Crystal & System & Theory & Remark & Result \\
\hline
amorphous HfO₂ surface with OH at an areal density of 6.7 nm⁻² & Ti atom (bonded to 4 Cl, and to O of the surface) of intact adsorbed TiCl4, coverage 0.84 per nm² & HSE06 ΔSCF on r²SCAN+rVV10 geometries & not checked against measurements; one small patch, and a learned potential made the glass; a bond of the surface opens; less sure for a transition metal in a compound & ΔBE(Ti 2p3/2) vs. gas-phase TiCl₄ (reference Ti bonded to 4 Cl) -2.87 eV \\
bare TiN (100) substrate & surface Ti atom (bonded to 5 N, and to O of the adsorbate; 0.5 Å above the adsorbate-free surface's top heavy atom; one of 3 alike) beside reacted O3 (split into 3 × O (on Ti)), coverage 0.86 per nm² & RPBE ΔSCF on r²SCAN+rVV10 geometries & its lab check passed, but had no case like this; other products may be lower & Ti 2p3/2 CLS relative to the substrate component 0.06 eV \\